First-principles data

* C6F4I2 (space group #14): r²SCAN+D3(BJ) calculated smallest direct gap 3.239 eV
* As4N6O (space group #58), keeping the P4N6O lattice: r²SCAN+D4 calculated smallest direct gap 2.659 eV
* Ag3PO4 (space group P-43n): revTPSS (remark: doubtful: the gap is so narrow that the bands may be crossed or inverted) calculated smallest direct gap 0.237 eV
* alpha-CO (space group P213), -3.6% uniaxial strain along [001], other dimensions held: r²SCAN+D4 (remark: doubtful: the cells may differ in a second way, such as a distortion that only some of them made, so their differences needn't come from the stated change) calculated smallest direct gap 6.325 eV
* Mg2LuYP2O2 (space group #10): HSE06 hybrid DFT calculated smallest direct gap 2.793 eV, optical transition energy (median) 6.072 eV
* RbLiWO4 (space group P63), on the lattice of RbLiCrO4: GW (G₀W₀@HSE06) calculated smallest direct gap 7.404 eV
* Mg2CdSn2S5 (space group R3m): evGW0@r²SCAN calculated smallest direct gap 1.228 eV
* BiSc3O7 (space group #63), keeping the Y3BiO7 lattice: DFT (PBEsol) calculated smallest direct gap 1.355 eV
* SnCd2SSe2 (space group #164), keeping the Pb2SnSSe2 lattice: AM05 (remark: doubtful: the gap is so narrow that the bands may be crossed or inverted) calculated smallest direct gap 0.521 eV
* TiSnBa2O6 (space group #123), initial symmetry Pmm2: WC calculated smallest direct gap 2.634 eV
* Sn3Si2GeN8 (space group #8), P = 2.5 GPa: GW (G₀W₀@r²SCAN) calculated smallest direct gap 2.424 eV
* C13H11Br2N2Sb (space group Cm): r2SCAN meta-GGA calculated smallest direct gap 2.302 eV
* BaGe3O4 (space group #190), +2.4% equibiaxial strain in (10-10): evGW@r²SCAN calculated smallest direct gap 3.857 eV
* In2CdCu2Se5 (space group #8), +1.6% equibiaxial strain in (001): HSE06 hybrid DFT calculated smallest direct gap 0.627 eV, strain energy per atom 2.684 meV/atom, mean in-plane stress σ_∥ (positive = tensile) 1.036 GPa
* ordered Hf0.8Zr0.2S2 (space group #12), +1.5% [010]/[001] shear strain: B3PW91 calculated smallest direct gap 2.183 eV
* C10H12O8 (space group #2), P = 4.5 GPa: HSE06+D3(BJ) calculated smallest direct gap 4.525 eV
* TiLa3O4Cl5 (space group #62), -3% equibiaxial strain in (100): r²SCAN+D3(BJ) calculated smallest direct gap 4.013 eV
* C6Al2Cl10N2S4 (space group #2): BEEF-vdW calculated smallest direct gap 0.812 eV
* stannite-type HgCu2GeS4, +2% equibiaxial strain in (100): HSE06 hybrid DFT calculated smallest direct gap 1.128 eV, strain energy per atom 3.882 meV/atom, mean in-plane stress σ_∥ (positive = tensile) 1.526 GPa [observed: unstrained HgCu2GeS4 (high-temperature orthorhombic, Pmn21): band gap = 1.6 eV]
* Al3GaInSb5 (space group #160), +3% equibiaxial strain in (0001): TPSS (remark: doubtful: the gap is so narrow that the bands may be crossed or inverted) calculated smallest direct gap 0.031 eV
* C34H22S4 (space group #12), P = 1.5 GPa: DD-PBE0 (remark: doubtful: the k-mesh, or the interpolation on it, may be too coarse) calculated smallest direct gap 1.473 eV
* Li3BrI2 (space group #44): B3PW91 calculated smallest direct gap 5.781 eV
* CS2 (space group #136): HSE06+D3 calculated smallest direct gap 4.076 eV
* HRhS2 (space group Pmn21), -0.8% biaxial strain in the (010) plane: r²SCAN+rVV10 calculated smallest direct gap 0.683 eV
* TaGaSrO5 (space group #15), uniaxially strained by +1.5% along [010], zero transverse strain: DFT (PBEsol) calculated smallest direct gap 3.540 eV
* C3Si (space group #51): DFT (PBEsol) calculated smallest direct gap 0.496 eV
* PbZrO3 (space group Amm2), +1.5% uniaxial strain along [001]: DFT (PBEsol) calculated smallest direct gap 2.873 eV
* CrW2Se4Te2 (space group #156), P = 8 GPa: r²SCAN+rVV10 calculated smallest direct gap 0.846 eV
* ordered Sn0.5Ge0.5O2 (space group #65): GW (G₀W₀@PBE) calculated smallest direct gap 2.762 eV
* C7H8O2S (space group #2): DD-r²SCANH+SOC calculated smallest direct gap 5.389 eV
* ordered Si0.5Sn0.5 (space group #164), under uniaxial strain of -1% in the [11-20] direction: HSE06 hybrid DFT (remark: doubtful) calculated smallest direct gap 0.896 eV
* Ge3Si (space group Imm2): HSE06 hybrid DFT calculated smallest direct gap 0.720 eV